Simulation summary

interstitial C near the interface of amorphous Al2O3 on amorphous InGa3Zn2O8 (0.8 Å into the amorphous InGa3Zn2O8 from interface 2, bonded to 1 Ga + 2 O at charge +2, bonded to 1 Ga + 1 In + 1 O at charge 0) was studied in HISS (remark: one site in one model; shallow levels aren't counted; includes a wider rearrangement of the stack), where its stable charge across the gap of amorphous InGa3Zn2O8 equals 2 e.